First-principles data

| Compound | System | Theory | Remark | Result |
|---|---|---|---|---|
| amorphous indium-gallium oxide (1:5 In:Ga) | O atom (bonded to 1 In and 2 Ga; 3.68 Å from the defect) at an O vacancy (charge 0; the missing O was bonded to 3 Ga; nearest metals Ga at 1.5 Å, Ga at 2.0 Å, Ga at 2.1 Å, In at 3.5 Å and Ga at 3.7 Å) | HSE06 on r2SCAN geometries | such values missed their lab check; a learned potential made the glass | C_Q (e²qQ/h) of ¹⁷O 5.60 MHz |
| amorphous InGaZnO4 (cooled at 3 K/ps) | O atom (bonded to 1 In and 2 Ga; 2.65 Å from the defect) at interstitial H (charge -1; as H on metal; nearest metals Zn at 1.6 Å, Ga at 1.7 Å, Zn at 3.0 Å, Ga at 3.2 Å and In at 3.3 Å) | r2SCAN | such values missed their lab check; a learned potential made the glass; usually not the lowest form at this charge | C_Q (e²qQ/h) of ¹⁷O 4.20 MHz; electric field gradient asymmetry parameter 0.66 |
| amorphous gallium-zinc oxide (5:1 Ga:Zn) | O atom (neighbours Ga at 1.81 Å (which has 3 O), Zn at 1.89 Å (4 O), Ga at 2.00 Å (5 O); 2.78 Å from the defect) at an O vacancy holding one H (charge +1; as H on metal; the missing O was bonded to 3 Ga; nearest metals Ga at 1.6 Å, Ga at 2.0 Å, Ga at 3.0 Å, Ga at 3.1 Å and Zn at 3.3 Å) | HSE06 on r2SCAN geometries | such values missed their lab check; a learned potential made the glass; includes a lasting rearrangement of the glass | C_Q (e²qQ/h) of ¹⁷O 3.86 MHz; electric field gradient asymmetry parameter 0.66 |
| amorphous indium-gallium oxide (1:2 In:Ga) | O atom (bonded to 1 In and 2 Ga at 1.84 to 2.11 Å), defect-free, quenched sample 5 | HSE06 on r2SCAN geometries | such values missed their lab check; a learned potential made the glass | C_Q (e²qQ/h) of ¹⁷O 4.57 MHz |
| amorphous indium-zinc oxide (2:1 In:Zn) | O atom (bonded to 2 In and 1 Zn; 2.82 Å from the defect) at an O vacancy with one H 3.7 Å away (charge -1; as H on metal; the missing O was bonded to 1 In and 2 Zn; the metals nearest to the vacant site are Zn at 1.7 Å, In at 1.8 Å, Zn at 1.8 Å, Zn at 3.0 Å and In at 3.4 Å) | r2SCAN | such values missed their lab check; a learned potential made the glass; it may ionize in a larger cell; metals trap two of the electrons, and in HSE06 such forms are almost never as stable as charge +1 | C_Q (e²qQ/h) of ¹⁷O 5.27 MHz; electric field gradient asymmetry parameter 0.36 |
| amorphous Ga-Zn oxide (Ga:Zn = 1:5) | O atom (bonded to 4 Zn at 1.94 to 2.03 Å), defect-free, quenched sample 4 | HSE06 on r2SCAN geometries | such values missed their lab check; a learned potential made the glass | C_Q (e²qQ/h) of ¹⁷O -2.58 MHz |
| amorphous indium-gallium oxide (2:1 In:Ga) | O atom (bonded to 3 In at 2.07 to 2.17 Å), defect-free, quenched sample 4 | r2SCAN | such values missed their lab check; a learned potential made the glass | C_Q (e²qQ/h) of ¹⁷O 3.22 MHz; electric field gradient asymmetry parameter 0.74 |
| amorphous In-Ga-Zn oxide (In:Ga:Zn = 2:3:1) | O atom (bonded to 1 In and 2 Ga; 3.70 Å from the defect) at interstitial H (charge +1; as a hydroxyl; nearest metals Ga at 2.4 Å, Ga at 2.6 Å, In at 2.7 Å, Ga at 2.8 Å and Ga at 3.0 Å) | HSE06 on r2SCAN geometries | such values missed their lab check; a learned potential made the glass | C_Q (e²qQ/h) of ¹⁷O 4.58 MHz |
| amorphous 3:1:1 indium-gallium-zinc oxide | O atom (bonded to 4 In at 2.12 to 2.31 Å), defect-free, quenched sample 7 | HSE06 on r2SCAN geometries | such values missed their lab check; a learned potential made the glass | C_Q (e²qQ/h) of ¹⁷O 3.18 MHz |
| amorphous indium-gallium oxide (3:1 In:Ga) | O atom (bonded to 4 In; 3.70 Å from the defect) at an O vacancy holding two H (charge 0; as two H on metals; the missing O was bonded to 3 In and 1 Ga; nearest metals In at 2.1 Å, Ga at 2.2 Å, In at 2.3 Å, In at 2.4 Å and In at 3.3 Å) | r2SCAN | such values missed their lab check; a learned potential made the glass | C_Q (e²qQ/h) of ¹⁷O -1.69 MHz; electric field gradient asymmetry parameter 0.72 |
| amorphous In-Ga-Zn oxide (In:Ga:Zn = 1:2:1) | O atom (bonded to 3 In and 1 Zn at 2.08 to 2.19 Å), defect-free, quenched sample 7 | HSE06 on r2SCAN geometries | such values missed their lab check; a learned potential made the glass | C_Q (e²qQ/h) of ¹⁷O 4.73 MHz |
| amorphous indium-gallium oxide (1:1 In:Ga) | O atom (bonded to 3 In; 3.08 Å from the defect) at an O vacancy holding two H (charge 0; as two H on metals; the missing O was bonded to 2 In and 1 Ga; nearest metals Ga at 1.7 Å, In at 2.2 Å, In at 2.2 Å, In at 3.6 Å and Ga at 3.7 Å) | LAK on r2SCAN geometries | such values missed their lab check; a learned potential made the glass | C_Q (e²qQ/h) of ¹⁷O 5.43 MHz |
| amorphous In-Ga-Zn oxide (In:Ga:Zn = 5:1:6) | O atom (bonded to 3 In and 1 Zn at 2.00 to 2.21 Å), defect-free, quenched sample 5 | r2SCAN | such values missed their lab check; a learned potential made the glass | C_Q (e²qQ/h) of ¹⁷O -2.53 MHz; electric field gradient asymmetry parameter 0.32 |
| amorphous gallium-zinc oxide (2:1 Ga:Zn) | O atom (bonded to 2 Ga and 2 Zn; 2.92 Å from the defect) at an O vacancy (charge 0; the missing O was bonded to 2 Ga and 1 Zn; nearest metals Ga at 1.4 Å, Ga at 1.7 Å, Zn at 2.1 Å, Ga at 3.5 Å and Ga at 3.8 Å) | HSE06 on r2SCAN geometries | such values missed their lab check; a learned potential made the glass; the sign means little, as η is near 1 | C_Q (e²qQ/h) of ¹⁷O 3.11 MHz |
| amorphous gallium-zinc oxide (1:1 Ga:Zn) | O atom (bonded to 1 Ga and 3 Zn; 3.33 Å from the defect) at an O vacancy (charge 0; the missing O was bonded to 2 Ga and 1 Zn; nearest metals Ga at 1.4 Å, Zn at 1.9 Å, Ga at 2.0 Å, Ga at 3.3 Å and Ga at 3.4 Å) | r2SCAN | such values missed their lab check; a learned potential made the glass | C_Q (e²qQ/h) of ¹⁷O -3.56 MHz; electric field gradient asymmetry parameter 0.31 |
| amorphous In-Ga-Zn oxide (In:Ga:Zn = 1:3:6) | O atom (bonded to 1 Ga and 3 Zn; 2.47 Å from the defect) at an O vacancy with one H 4.2 Å away (charge -1; as H on metal; the missing O was bonded to 1 Ga and 3 Zn; the metals nearest to the vacant site are Zn at 1.4 Å, Zn at 1.4 Å, Zn at 1.6 Å, Zn at 3.4 Å and Zn at 3.4 Å) | HSE06 on r2SCAN geometries | such values missed their lab check; a learned potential made the glass; metals trap two of the electrons, and in HSE06 such forms are almost never as stable as charge +1; the sign means little, as η is near 1 | C_Q (e²qQ/h) of ¹⁷O 4.01 MHz |
| amorphous 1:4:1 indium-gallium-zinc oxide | O atom (bonded to 2 Ga and 1 Zn; 3.39 Å from the defect) at interstitial H (charge +1; as a hydroxyl; nearest metals Ga at 2.5 Å, Ga at 2.5 Å, Ga at 2.8 Å, Ga at 2.8 Å and In at 3.0 Å) | r2SCAN | such values missed their lab check; a learned potential made the glass | C_Q (e²qQ/h) of ¹⁷O 4.12 MHz; electric field gradient asymmetry parameter 0.38 |
| amorphous 3:2:1 indium-gallium-zinc oxide | O atom (bonded to 3 Ga at 1.83 to 1.88 Å), defect-free, quenched sample 8 | r2SCAN | such values missed their lab check; a learned potential made the glass | C_Q (e²qQ/h) of ¹⁷O 5.71 MHz; electric field gradient asymmetry parameter 0.24 |